formula & system & functional & remark & Hf 4f7/2 XPS peak position on a binding-energy scale zeroed at the adsorbate-free surface's vacuum level and calibrated with one measured line [eV] \\
\hline
bare monoclinic HfO2(-111) & surface Hf atom (bonded to 5 O, and to Cl of the adsorbate; 0.9 Å below the adsorbate-free surface's top heavy atom; one of 2 alike) beside the adsorbed product of the step HfCl3* → HfCl2* + Cl* (earlier: HfCl4 dissociates at its bond to Cl), coverage 0.76 per nm² & PBEsol ΔSCF on r2SCAN+rVV10 geometries & its lab check passed, but had no case like this; its calibration, in a metal, may not carry over; the product may have lower forms; less sure for a transition metal in a compound & 21.35 \\